First-principles data

| compound | system | method | Ge-Ge bond length of the newly formed bond in the product [angstrom] | new Cl-Ge bond length in the product [angstrom] |
|---|---|---|---|---|
| Cl-terminated Ge(001)-(2×1) except at the reaction site | reaction GeCl4(g) → GeCl3* + Cl* (dissociative adsorption) at the two atoms of one dimer (bare Ge and bare Ge), slab model with a 2.56 nm² lateral cell | r2SCAN+rVV10 | 2.45 | 2.16 |